DFT (r2SCAN) run on Ca2Ir3AgSn4 in P-4m2 finished: mean Bader basin volume V_Bader of Ca = 14.7 Å³, mean Bader basin volume V_Bader of Ir = 28.2 Å³, mean Bader basin volume V_Bader of Ag = 21.0 Å³, mean Bader basin volume V_Bader of Sn = 21.4 Å³
DFT (r2SCAN) run on CaAu3InAl in C2/c finished: mean Bader basin volume V_Bader of Ca = 13.9 Å³, mean Bader basin volume V_Bader of Au = 29.0 Å³, mean Bader basin volume V_Bader of In = 21.7 Å³, mean Bader basin volume V_Bader of Al = 7.5 Å³
DFT (r2SCAN) run on Zr2PtZn in P4/mmm finished: mean Bader basin volume V_Bader of Zr = 15.0 Å³, mean Bader basin volume V_Bader of Pt = 24.7 Å³, mean Bader basin volume V_Bader of Zn = 19.1 Å³
DFT (r2SCAN) run on Y2RhPt in Amm2 finished: mean Bader basin volume V_Bader of Y = 15.3 Å³, mean Bader basin volume V_Bader of Rh = 26.9 Å³, mean Bader basin volume V_Bader of Pt = 28.9 Å³